Simulation summary

Pd_5/CoSi2(111) (bare, Si-Co-Si-terminated), lowest flat-lying form by r2SCAN+rVV10 → r_min(Pd-Pd) within the cluster 2.77 Å, min. distance to a surface silicon atom 2.35 Å, Bader net charge on the supported cluster (positive = electron-deficient) -2.12 e, total Hirshfeld spin moment of the cluster 0.0 μ_B, adhesion energy from a single-point free-cluster reference at the supported geometry (positive if bound) 19.84 eV